Calculated properties

r²SCAN+rVV10 predicts that a surface Ti atom (bonded to 8 Si, and to Cl of the adsorbate; 0.1 Å above the adsorbate-free surface's top heavy atom; one of 2 alike) beside intact adsorbed TaCl5 on TiSi2(001) (Strukturbericht C54, clean surface) (coverage 0.64 per nm²) (remark: the thin slab distorts; the surface is metastable, as it has a lower form; at best metastable, as a reacted form is lower) has a shortest Ti–Si bond length of 2.60 Å, a maximum bond distance r_max(Ti–Si) of 2.85 Å and a bond length between surface Ti and adsorbate Cl of 2.65 Å.